DFT results

With r2SCAN+rVV10, we obtain for MgCdSn$_2$As$_4$ (I-4) an electron density-of-states effective mass of 0.053 m_0, an effective density of states at the conduction band edge at 300 K of 3.1e+17 per cm³, an E$_{CB2}$ − E$_{CB1}$ of 1.09 eV, a hole eff. mass of 0.45 m_0, a density-of-states mass m$_d$* for holes of 0.68 m_0 and a valence band effective density of states N$_v$ at 300 K of 1.4e+19 per cm³.
With r²SCAN, we obtain for SmCuTeS (Pbca) an electron density-of-states effective mass of 0.31 m_0, an effective density of states at the conduction band edge at 300 K of 4.4e+18 per cm³, an E$_{CB2}$ − E$_{CB1}$ of 0.47 eV, a hole eff. mass of 0.71 m_0, a density-of-states mass m$_d$* for holes of 1.0 m_0 and a valence band effective density of states N$_v$ at 300 K of 2.7e+19 per cm³.
Calculations on PbCrF4 (I4/mcm) with r2SCAN+U yield an electron density-of-states effective mass of 0.40 m_0, an effective density of states at the conduction band edge at 300 K of 6.2e+18 per cm³, an energy separation to the next conduction band of the same spin of 1.98 eV, an energy separation to the opposite-spin conduction band minimum of 0.30 eV, a hole eff. mass of 19 m_0 and a density-of-states mass m$_d$* for holes of 15 m_0.
With r²SCAN, we obtain for alpha-Cs2MoO4 (Pnma) an electron density-of-states effective mass of 9.6 m_0, an effective density of states at the conduction band edge at 300 K of 7.5e+20 per cm³, an E$_{CB2}$ − E$_{CB1}$ of 0.00 eV, a hole eff. mass of 14 m_0, a density-of-states mass m$_d$* for holes of 18 m_0 and a valence band effective density of states N$_v$ at 300 K of 1.9e+21 per cm³.